Calculated properties

SiOCH, modeled as methylated amorphous SiO2 with 2.8 Si-CH3 and 1.4 OH per nm², dichlorodimethylsilane adsorbed, surface cell area 1.45 nm²; HSE06-D3(BJ)//r2SCAN+rVV10 (remark: not checked against measurements; one patch of a glass that a learned potential made; the slab may have a lower form); non-dissociative adsorption energy (negative if bound) -0.71 eV
In-Ga-Zn oxide (amorphous, 1:3:6 metal atomic ratio), O atom (bonded to 3 Zn; 2.72 Å from the defect) at an O vacancy (charge +2; the missing O was bonded to 1 In, 1 Ga and 1 Zn; nearest metals Ga at 2.3 Å, Zn at 2.4 Å, In at 2.5 Å, Ga at 2.7 Å and Zn at 3.2 Å); r2SCAN meta-GGA (remark: not checked against measurements; a learned potential made the glass; without the cell's charged background, about 0.2 eV higher per unit of positive charge; with the core hole its sign may differ); initial-state O 1s core-level binding energy shift relative to the O average in the defect-free film -0.13 eV; initial-state O 1s core-level binding energy shift relative to the same atom in the defect-free structure 0.56 eV
orthorhombic Zr3Rh5 (space group No. 63), r2SCAN-relaxed structure, b < c < a; LAK; ballistic conductance per unit area across the (111) plane 0.299 ×10¹⁵ S/m²
low-density a-InGaZnO4 model with ρ = 5.53 g·cm⁻³, O atom (bonded to 1 In and 2 Ga; 2.76 Å from the defect) at an O vacancy (charge 0; the missing O was bonded to 2 In, 1 Ga and 1 Zn; nearest metals Ga at 1.4 Å, Zn at 1.6 Å, In at 2.5 Å, In at 2.9 Å and Ga at 3.1 Å); LAK on r2SCAN geometries (remark: such values missed their lab check; a learned potential made the glass); ¹⁷O QCC (C_Q) 5.22 MHz
wurtzite GaN, As_N defect, neutral, defect concentration 1 × 10²⁰ cm⁻³; PBEsol (partly with r2SCAN force constants) + T-matrix and Boltzmann transport (remark: the same calculation in r2SCAN missed its lab check); mean rate of pure mass-difference scattering of phonons by defects at 1 THz 0.038 ns⁻¹; mean rate of pure mass-difference scattering of phonons by defects at 1.5 THz 0.21 ns⁻¹; mean rate of pure mass-difference scattering of phonons by defects at 2 THz 0.72 ns⁻¹; mean rate of pure mass-difference scattering of phonons by defects at 3 THz 5.4 ns⁻¹; mean rate of pure mass-difference scattering of phonons by defects at 4 THz 27 ns⁻¹; mean rate of pure mass-difference scattering of phonons by defects at 6 THz 11 ns⁻¹
the gas-phase reaction SiMe2Cl2 + H2O → SiMeCl2(OH) + CH4; CCSD(T)//PBE0-D3(BJ) (remark: not checked against measurements; the barrier from the reactants' complex may be much higher); apparent enthalpy barrier of the single step at 298 K, relative to infinitely separated reactants 195.5 kJ mol⁻¹
second transition state in the aqueous cleavage of the Si-O bond of Si(OH)3-OAl(OH)3⁻ (a cluster model of a silicate of Al) by HF with H3O⁺, 3 further explicit waters, etchant at 1 mol/L, its parts already together, associative path; at this point: 2 H transfers; ωB97M-V/SMD//B3LYP-D4; Si(central)–O(leaving) Wiberg index 0.73; IAO partial charge of the central Si 1.90 e; leaving-oxygen IAO charge -1.07 e
SiH3I(ads) → SiH2I(ads) + H(ads) on Ni-terminated δ-Ni2Si(100) (axes b < a < c); optB88-vdW//rev-vdW-DF2 (remark: not checked against measurements; a pose with a barely broken bond is lower); reaction energy for separately adsorbed reactants and products -0.21 eV
reaction MoO2I2(g) + 2/3 NH3(g) → Mo(s) + 1/3 N2(g) + O2(g) + 2 HI(g); ωB97M-V with measured sublimation enthalpies (remark: this method missed its lab check); ΔH_rxn(298 K) 4.10 eV
the intermediate in the aqueous cleavage of the Si-C bond of Si(OH)3-CH2CH2SiH3 (a cluster model of SiC or SiCO) by F⁻, 3 further explicit waters, etchant at 1 mol/L, associative path; at this point: adduct; B3LYP-D4/C-PCM; Si(central)–C(leaving) bond length 1.884 angstrom; d(Si–F) of the new bond 1.856 angstrom; bond angle between the newly attached and departing groups 89 degrees
aqueous cleavage of the Ge-Si bond of GeH2-Si on an edge of a ten-atom cage cut from silicon and capped with H, as on a (100) face, with Si elsewhere (a cluster model of SiGe) by HF, direct mechanism with no adduct intermediate, 3 additional explicit waters, etchant concentration 1 mol/L; ωB97M-V/SMD//B3LYP-D4 (remark: this method missed its lab check); reactant complex (RC) electronic energy relative to infinitely separated reactants -22.1 kJ mol⁻¹; electronic energy of the transition state relative to the separated reactants (Ge-F forms, Ge-Si breaks and 4 H transfers) 127.5 kJ/mol; electronic energy of the product complex relative to the isolated reactants -2.7 kJ mol⁻¹
gas-phase reaction e + VO2 → VO + O⁺ + 2e; r2SCAN-D4//ωB97X-D3(BJ) (remark: not checked against measurements); thermodynamic threshold energy at 0 K 19.49 eV